Crystal, Space group, Case, Theory, Remark, "Binding energy to the dislocation (positive if they attract, Fermi level 0.57 eV above the valence band) [eV]", "Binding energy to the dislocation (positive if they attract, Fermi level 1.74 eV above the valence band) [eV]"
SiC, P63mc, "Mo on Si's site at the C core of the Frank partial of vacancy type, 4H polytype, Burgers vector 1/4[0001], line along ⟨11-20⟩, fault plane (0001), lowest core structure found, one defect per 12.3 Å of line", r2SCAN, this method missed its lab check in Si, 2.25, 2.35